Calculated properties

alpha-quartz silica, defect pair of substitutional arsenic on the silicon site and substitutional phosphorus on the silicon site (As_Si–P_Si), charge +1, spin 1/2, about C1 symmetry, nucleus: O with 1 P at 1.53 Å and 1 Si at 1.66 Å, 4.32 Å from the atom with the most spin by HSE (remark: this charge is never the stable one) => Np↑ − Np↓ in the atom's PAW sphere 0.015 electrons